Computed values

trigonal C3MoSiTi [P3m1] by vdW-DF2 → E_f -0.02 eV/atom
hexagonal AgPdSr [P-6m2] by HSE06 → DOS near EF (about ±0.2 eV) 0.282 states/eV per atom, average vF 9.577 10⁵ m/s
tetragonal AtPZn2 [I-42d] by TASK → electron effective mass m* 0.16 m_e
nitratine (NNaO3) [R-3c] by HSE06 → calculated band gap 5.14 eV